Computed values

According to r2SCAN, trigonal La2Rh3PtIn2 [No. 156] has a volume-normalised absorption cross-section of a small spherical particle in water over 400–700 nm of 18 μm²/μm³ and a volume-normalised absorption cross-section of a small spherical particle in water over 700–1350 nm of 5.7 μm²/μm³.